DFT results

Within DFT-HSE06, LiFeF6 [R-3] (+3.6% shear strain between [0001] and [11-20]) (remark: without LO-TO splitting) is found to have a highest zone-center phonon frequency of 685 cm-1. NiSbAs [P21/c] was studied in PET-OMAD-S (machine-learned potential) (remark: without LO-TO splitting), where its highest zone-center phonon frequency equals 270 cm-1. Within DFT-PBEsol, WNbMo6 [Amm2] (remark: without LO-TO splitting) is found to have a highest zone-center phonon frequency of 273 cm-1. Within GFN1-xTB (tight binding), SnGeSi6 [P3m1] (remark: without LO-TO splitting) is found to have a highest zone-center phonon frequency of 458 cm-1. Within MACE-MPA-0 (machine-learned potential), VNi5 [Cmmm] (remark: without LO-TO splitting) is found to have a highest zone-center phonon frequency of 266 cm-1. Within DFT-PBEsol, RhCuTe4 [P2/m] (+1.6% axial strain along [100] at fixed cross-section) (remark: without LO-TO splitting) is found to have a highest zone-center phonon frequency of 215 cm-1. MgScTiCSn [Pmmm] ([010] axis strained uniaxially by +2.25%) was studied in DFT-PBEsol (remark: without LO-TO splitting), where its highest zone-center phonon frequency equals 573 cm-1. Mg3ZnSeTe3 [Pm] was studied in DFT-PBEsol (remark: without LO-TO splitting), where its highest zone-center phonon frequency equals 293 cm-1. Within BEEF-vdW, ScZrP2 [P4/mmm] (remark: without LO-TO splitting) is found to have a highest zone-center phonon frequency of 332 cm-1. Cu3As2O8 [P-1] was studied in DFT-PBEsol (remark: not the ground state; without LO-TO splitting), where its highest zone-center phonon frequency equals 821 cm-1. FrNa2AsS4 [I-42m] (ε_biax = +0.75% in the (100) plane) was studied in DFT-r2SCAN (remark: without LO-TO splitting), where its highest zone-center phonon frequency equals 401 cm-1. Sn2PbSi [P-6m2] (-3% uniaxial strain along [0001], other dimensions held) was studied in DFT-HSE06 (remark: without LO-TO splitting), where its highest zone-center phonon frequency equals 437 cm-1. Within DFT-PBEsol, ordered SnS0.4Se0.4Te0.2 [R3m] (ε_biax = -1.2% in the (10-10) plane) (remark: without LO-TO splitting) is found to have a highest zone-center phonon frequency of 215 cm-1. Within DFT-r2SCAN, La2AlSn [Amm2] (remark: without LO-TO splitting) is found to have a highest zone-center phonon frequency of 244 cm-1. Within DFT-r2SCAN, Ti2BTe [R-3m] (on the lattice of Hf2BTe) (remark: without LO-TO splitting) is found to have a highest zone-center phonon frequency of 453 cm-1. Within DFT-r2SCAN, Cd5ZnSeS3Te2 [Cm] (ε_biax = -1% in the (010) plane) (remark: without LO-TO splitting) is found to have a highest zone-center phonon frequency of 295 cm-1. Mo4W5 [P-3m1] was studied in DFT-PBEsol (remark: without LO-TO splitting), where its highest zone-center phonon frequency equals 255 cm-1. CuF3 (copper trifluoride) [R-3c] (ε_biax = -1.2% in the (10-10) plane) was studied in DFT-PBEsol (remark: without LO-TO splitting), where its highest zone-center phonon frequency equals 568 cm-1. Sc4Ga2N [I4/mmm] was studied in DFT-HSE06 (remark: without LO-TO splitting), where its highest zone-center phonon frequency equals 546 cm-1. L10 VIr [P4/mmm] (+3.6% shear strain between [110] and [001]) was studied in PBEsol+D3(BJ)-ATM (remark: without LO-TO splitting), where its highest zone-center phonon frequency equals 268 cm-1. Within PET-OMat-S (machine-learned potential), OsPdAs [F-43m] (remark: without LO-TO splitting) is found to have a highest zone-center phonon frequency of 237 cm-1. Na2CdSnSTe3 [Cm] (on the lattice of Na2ZnSnSTe3) was studied in DFT-PBEsol (remark: without LO-TO splitting), where its highest zone-center phonon frequency equals 320 cm-1. SrZn3S4 [P4/mmm] was studied in PET-OMAD-S (machine-learned potential) (remark: without LO-TO splitting), where its highest zone-center phonon frequency equals 381 cm-1. MoPdNi2Ge2 [P4mm] was studied in DFT-r2SCAN (remark: without LO-TO splitting), where its highest zone-center phonon frequency equals 285 cm-1. Within DFT-r2SCAN, CaBi2HfO6 [R3] (ε_biax = -3.6% in the (0001) plane) (remark: without LO-TO splitting) is found to have a highest zone-center phonon frequency of 682 cm-1. Within rVV10, AuAs [P4/nmm] (using the InAs cell parameters) (remark: without LO-TO splitting) is found to have a highest zone-center phonon frequency of 145 cm-1. CuAuSn [I4/mmm] (+0.5% biaxial strain in the (001) plane) was studied in PET-OMAD-S (machine-learned potential) (remark: without LO-TO splitting), where its highest zone-center phonon frequency equals 179 cm-1. Within PET-OMat-S (machine-learned potential), Be2CuAlTe4 [I-42m] (at 4.5 GPa) (remark: without LO-TO splitting) is found to have a highest zone-center phonon frequency of 500 cm-1. K2AsF5 [I4mm] was studied in DFT-HSE06 (remark: without LO-TO splitting), where its highest zone-center phonon frequency equals 636 cm-1. ordered Ge0.5Si0.5C [P-6m2] ([1-100] axis strained uniaxially by +0.5%) was studied in r2SCAN+D3(BJ) (remark: without LO-TO splitting), where its highest zone-center phonon frequency equals 933 cm-1. TiAgAl [P6_3/mmc] was studied in HISS (remark: without LO-TO splitting), where its highest zone-center phonon frequency equals 312 cm-1. Within PET-OMAD-S (machine-learned potential), ordered AlP0.5As0.5 [P3m1] (ε_biax = -1.2% in the (0001) plane) (remark: without LO-TO splitting) is found to have a highest zone-center phonon frequency of 421 cm-1.